Simulation summary

When the (010) surface of barium magnesium oxide BaMgO2 [Pnma, orthorhombic] (6.9 Å slab) is calculated with DFT (r2SCAN) (remark: doubtful: the cells may differ in a second way, such as a distortion that only some of them made, so their differences needn't come from the stated change), the calculated smallest direct gap is 2.649 eV.
When a sheet of TiSnPtSe6 [P312] (1 layer) is calculated with DFT (r2SCAN), the calculated smallest direct gap is 0.803 eV.
We ran HSEsol on Cd3Hg2Se2Te3 [Cm, monoclinic] and found that its calculated smallest direct gap is 0.588 eV.
We ran r²SCAN+D3(BJ) on a sheet of InSiTe3 [C2/m] (1 layer) and found that its calculated smallest direct gap is 1.183 eV.
We ran hybrid DFT (HSE06) on the chromium silicide CrSi2 [Fddd, orthorhombic] and found that its calculated smallest direct gap is 1.033 eV. Experimentally, CrSi2 (P6222) has a smallest direct gap of 0.67 eV (optical absorption).
We ran HSE06+D3 on a freestanding sheet of SnPt2S2Se4 [C2/m, monoclinic] (number of layers: 1) and found that its calculated smallest direct gap is 2.543 eV.
When LaCoN3 [C2/m] is calculated with hybrid DFT (HSE06), the calculated smallest direct gap is 1.829 eV.
When a freestanding sheet of HfTeSe4 [P2/m, monoclinic] (2-layer) is calculated with HSE06+D3(BJ), the calculated smallest direct gap is 1.420 eV.
We ran HSE06@PBE on Mg2SSe [Pmmn] and found that its calculated smallest direct gap is 2.974 eV.
We ran hybrid DFT (HSE06) on the (001) surface of francium rubidium tantalum telluride FrRb2TaTe4 [I-42m, tetragonal] (9.2 Å slab) and found that its calculated smallest direct gap is 2.134 eV.
When a freestanding sheet of sodium zirconium chloride Na2ZrCl6 [R-3, rhombohedral] (3-layer) is calculated with HSE06+D3(BJ), the calculated smallest direct gap is 5.099 eV and the hole mass (harmonic mean over directions) is 7.074 m_e.
When the Ca2SiS4(001) surface [Fddd, orthorhombic] (11.2 Å slab) is calculated with BLYP, the calculated smallest direct gap is 2.732 eV.
When CdZn4Se2Te3 [R3m, rhombohedral] is calculated with DFT (r2SCAN), the calculated smallest direct gap is 0.683 eV.
When a sheet of Y2O2BrI [P4mm] (2 layers) is calculated with HSE12, the calculated smallest direct gap is 5.199 eV and the hole mass (harmonic mean over directions) is 0.456 m_e.
When the (100) surface of RuPS [P21/c] (10.7 Å film) is calculated with HISS+SOC, the calculated smallest direct gap is 1.214 eV.
We ran hybrid DFT (HSE06) on the Cu2CdSiS2Te2(110) surface [Fmm2, orthorhombic] (5.8 Å slab) and found that its calculated smallest direct gap is 2.112 eV.